Calculated properties

HSE06 run on Ga5AlN3As3(10-10) (space group #157), d_slab = 5.3 Å finished: calculated direct band gap = 1.761 eV
HSE06 run on NiBiSe(001) (space group #198), d_slab = 6.1 Å finished: calculated direct band gap = 0.589 eV
PBEsol+D3(BJ) run on indium(III) arsenide(001) (space group #136), d_slab = 10.8 Å finished: calculated direct band gap = 0.243 eV [measured: bulk InAs (zincblende, F-43m): band gap = 0.35 eV (298 K, direct)]
HSE06 run on lanthanum fluoride sulfide (space group #187) finished: calculated direct band gap = 2.550 eV [measured: LaSF (tetragonal, PbFCl type, P4/nmm): optical gap = 3.0 eV (diffuse reflectance)]
optB88-vdW run on KN3 (space group R-3m), (11-20) surface, 6.2 Å film finished: calculated direct band gap = 3.937 eV
HSE06 run on vacancy-ordered double perovskite rubidium hexabromopalladate(IV) (space group #225), (110)-oriented surface, d_slab = 3.6 Å finished: calculated direct band gap = 2.235 eV
HSE12 run on Sc2InN3(010) (space group #59), d_slab = 9.1 Å finished: calculated direct band gap = 2.902 eV
HSE06 run on Ba2NF (space group #166) finished: calculated direct band gap = 1.907 eV
r2SCAN+D3(BJ) run on Sc2CF2 (space group #164) finished: calculated direct band gap = 1.711 eV
HSEsol run on ordered InGa0.5Al0.5Se3(010) (space group #15), d_slab = 8.2 Å finished: calculated direct band gap = 1.291 eV
HSE06 run on AuGaSe2(010) (space group #33), d_slab = 4.3 Å finished: calculated direct band gap = 2.849 eV
optB86b-vdW run on SnPtO4 (space group #12) finished: calculated direct band gap = 2.107 eV
HISS+SOC run on RaCd2Sb2 (space group P-3m1), (10-11) surface, 11.1 Å film finished: calculated direct band gap = 1.322 eV
HSEsol run on SnGe2Se2Te(110) (space group #36), d_slab = 11.4 Å finished: calculated direct band gap = 1.430 eV
PBEsol run on CaPb2Te3(10-10) (space group #164), d_slab = 11.8 Å finished: calculated direct band gap = 0.828 eV
N12-SX run on AlSiO3, (10-10) film, about 8 Å thick (on the ordered crystal's own axes), with S for the outermost O finished: calculated direct band gap = 4.535 eV
LAK run on MgPb2Sn2Se5 (space group Imm2) finished: calculated direct band gap = 0.723 eV
SG4 run on CaZrV2O8(100) (space group #119), d_slab = 3.5 Å finished: calculated direct band gap = 2.915 eV
HSE06 run on BeZnTe2 (space group #122) finished: calculated direct band gap = 2.854 eV
HSE06 run on MgBeSn2As4 (space group #82) finished: calculated direct band gap = 1.236 eV
vdW-DF run on rock salt strontium sulphide finished: calculated direct band gap = 3.276 eV [measured: smallest direct gap = 4.83 eV (NaCl structure, 2 K, at X)]
HSE06 run on InRhO3 (space group Pnma), (001) surface, 7.9 Å film finished: calculated direct band gap = 2.131 eV
HISS run on Ba2AuSb (space group Fm-3m) finished: calculated direct band gap = 1.458 eV
PBEsol run on Bi3SbSe6(010) (space group #11), d_slab = 6.1 Å (remark: doubtful: the cells may differ in a second way, such as a distortion that only some of them made, so their differences needn't come from the stated change) finished: calculated direct band gap = 1.041 eV